First-principles data

HSE06 gives triclinic P<sub>4</sub>RuSn<sub>4</sub> in P1 an electron effective mass of 0.27 electron masses. HSE06 predicts that trigonal Ag<sub>2</sub>LaSb<sub>2</sub>Sr in P-3m1 (on the lattice of SrLaPd2Sb2) has a computed band gap of 0.00 eV. r2SCAN predicts that orthorhombic CaO<sub>8</sub>TeZr<sub>2</sub> in Cmmm (+1.5% biaxial strain in the (001) plane) has a volume of 13.1 Å³ per atom. PET-OMat-S (machine-learned potential) predicts that BaPdTe in F-43m has a volume of 31.1 Å³ per atom. TASK predicts that orthorhombic BrCsF<sub>2</sub> in Pnnm (+1.5% biaxial strain in the (010) plane, other dimensions held) has a computed band gap of 4.51 eV. DD-r2SCANH gives rhombohedral AlBGa<sub>4</sub>N<sub>6</sub> in R3 (+1% uniaxial strain along [0001]) a computed band gap of 4.56 eV. r2SCAN predicts that trigonal CNSi<sub>2</sub>Zr<sub>4</sub> in P-3m1 has a density of states within about 0.2 eV of the Fermi level of 0.363 states/eV per atom, a shear modulus (Hill average) of 97.66 GPa, a Young's modulus (Hill average) of 244.8 GPa, an elastic constant C11 of 263.4 GPa, an elastic constant C12 of 94.99 GPa and an elastic constant C13 of 121.0 GPa. r2SCAN gives orthorhombic Al<sub>3</sub>NbPd<sub>6</sub>Ta<sub>2</sub> in Cmmm a volume of 15.1 Å³ per atom. LDA gives rhombohedral GaRuSr<sub>2</sub> in R3m (at 3 GPa) a density of states within about 0.2 eV of the Fermi level of 0.854 states/eV per atom and a mean Fermi velocity of 3.036 10⁵ m/s. PET-MAD-S 1.6 (machine-learned potential) gives Ti4ZnInN2 in P-6m2 (-3% uniaxial strain along [1-100]) a lowest optical phonon at the zone centre (negative if imaginary) of 77.02 cm⁻¹. PBEsol gives monoclinic As<sub>3</sub>Be<sub>2</sub>PSi<sub>2</sub> in C2 (remark: doubtful) a mean electronic relative permittivity of 10.65 and a long-wavelength refractive index (mean over directions) of 3.264. PBEsol gives cubic Ba<sub>2</sub>IrO<sub>6</sub> in Fm-3m a volume of 14.6 Å³ per atom. HSE06 gives Cu5Si in P-62m (-2% uniaxial strain along [11-20]) a computed band gap of 0.00 eV. PET-MAD-S 1.6 (machine-learned potential) gives Ca3W2N6 in I4/mmm (-3.6% biaxial strain in the (001) plane) an energy relative to the unstrained cell of 38.46 meV/atom and a mean in-plane stress, positive in tension of -12.44 GPa. PBEsol gives rhombohedral Al<sub>4</sub>As<sub>4</sub>InP in R3m (remark: doubtful) a mean electronic relative permittivity of 10.02 and a long-wavelength refractive index (mean over directions) of 3.165. HSE06 gives monoclinic NiO<sub>4</sub>W (+1.5% biaxial strain in the (010) plane) (remark: not the ground state) a magnetic moment of 0.33 μB per atom. PBEsol gives orthorhombic O<sub>4</sub>SiSn in Pmmm a volume of 10.1 Å³ per atom. r2SCAN+rVV10 predicts that rhombohedral InSb<sub>3</sub>Se<sub>4</sub>Te<sub>2</sub> in R3m (on the lattice of BiSb3Se4Te2) has a mean distance to the nearest neighbour of 2.858 Å and a mean distance from the In site to its 6 nearest neighbours of 2.914 Å. AM05 gives L11 PdPt in R-3m a density of states within about 0.2 eV of the Fermi level of 1.951 states/eV per atom and a mean Fermi velocity of 3.418 10⁵ m/s. HSE06 gives triclinic AgAu<sub>5</sub>Fr<sub>2</sub>S<sub>4</sub> in P-1 a computed band gap of 2.42 eV. PBEsol gives cubic H<sub>6</sub>InRb<sub>3</sub> in Fm-3m a volume of 18.8 Å³ per atom. LDA gives orthorhombic ClCs<sub>5</sub>I<sub>4</sub> in Immm (remark: doubtful: it includes the strain energy of another functional's geometry) a formation energy of -1.86 eV per atom. SCAN gives hexagonal AgLiNaSb in P6<sub>3</sub>mc (-0.5% biaxial strain in the (0001) plane) a computed band gap of 0.00 eV. HSE06 predicts that monoclinic Ge<sub>4</sub>S<sub>2</sub>SeTe in Cm has a computed smallest direct gap of 0.709 eV.